Within PBE0, Ba10(O2)(PO4)6 (space group P-1) is found to have a volume of 16.4 Å³/atom.
Within r2SCAN+U, RbFeO3 (space group Pnma) is found to have a density of 3.63 g/cm³ and an energy above competing phases of 232 meV/atom.
A (023)-oriented surface of AlCr2O5 (space group Cmcm) was studied in r²SCAN, where its work function equals 5.33 eV.
In3AsSe3 (space group Pmn21) was studied in r2SCAN+rVV10, where its volume equals 29.1 Å³/atom.
Within derived from HSE06, and from the study of self-trapping (r2SCAN, with the carrier's self-interaction removed), with any spin-orbit correction, polar orthorhombic hafnia (space group Pca21) is found to have a calculated band gap, with any spin-orbit shift, less the depth of the self-trapped hole's level of 4.42 eV.
Within r²SCAN, KCuSe2 (space group P4/mbm) is found to have a bulk modulus of 26 GPa.
Within r²SCAN, Sc5CN4 (space group I4/m) is found to have an elongation of the equilibrium shape of 1.06, a flatness of the equilibrium shape of 1, a share of the equilibrium shape on its main form of face of 68 %, a mean surface energy of the equilibrium shape of 1.36 J/m², a formation energy of a 5 nm particle of -1.616 eV per atom and a sphericity of the equilibrium shape of 0.81.
La2Si (space group Pnma) was studied in r²SCAN, where its formation energy equals -0.59 eV/atom.
Within r2SCAN+D4, V2O5·H2O (space group P1) is found to have a bulk modulus of 48 GPa.
Y8O7(O2)5 (space group P-1) was studied in r2SCAN+rVV10, where its formation energy equals -3.13 eV/atom.
Within r²SCAN, Ti2Co2Au2Al (space group I4/mmm) is found to have a density of 10.38 g/cm³, an energy above competing phases of 141 meV/atom, a cohesive energy of 4.59 eV/atom and a states at Fermi level of 0.51 per eV per atom.
Within r2SCAN+U, Sr12Fe7WO28 (space group P4mm) is found to have a mass that the first step gives off as O2 of 0.3 %.
As measured, Si2Te3 (P-31c) has a formation enthalpy of -18.3 kcal/mol, or -0.159 eV/atom (mass spectrometry of vapour). Within rev-vdW-DF2, disilicon tritelluride (space group P-31m) is found to have a formation energy of 0.02 eV/atom.
wurtzite-derived magnesium germanium nitride (carriers: holes) was studied in HSE06 with spin-orbit coupling where it matters, averaged at 300 K, over all directions, where its mean hole mass in HSE06 equals 1.04 mₑ.
Within r²SCAN, a (110)-oriented surface of BiCuBr4 (space group P4122) is found to have an ionization potential of 5.85 eV.
Within r2SCAN+U+rVV10, TlFe(CO3)(TeO3) (space group P1) is found to have a magnetic moment of 0.00 μB/atom.
Mg2PdO4 (space group P4122) was studied in r2SCAN+rVV10, where its formation energy equals -2.00 eV/atom.
Within r2SCAN+rVV10, with faces that a learned potential relaxed and DFT didn't, GaAlAs2 (space group P63mc) is found to have a formation energy of a 5 nm particle, from slabs that a learned potential relaxed and DFT didn't of -0.339 eV per atom.
AgV2O6 (space group C2/c) was studied in r2SCAN+U, where its volume equals 14.7 Å³/atom.
A (001)-oriented surface of Ag2BiCl2F3 (space group P-1) was studied in r²SCAN, where its ionization potential equals 6.35 eV.
A (110)-oriented surface of Cs2PdSi5S12 (space group I4/mcm) was studied in r²SCAN, where its surface energy equals 0.07 J/m2.
Within r²SCAN, a (001)-oriented surface of SmRuGe (space group P4/nmm) is found to have a work function of 2.43 eV.
Within BEEF-vdW, an interstitial H atom (H_i) in Lu2NiGe6 (space group C2/m) (remark: in a cell of 18 atoms) is found to have a binding energy of one added H atom of -0.59 eV and a volume that one added H atom takes up of 2.1 Å³.
Ni4Ga2Ge5 (space group R-3m) was studied in r²SCAN, where its formation energy equals -0.20 eV/atom.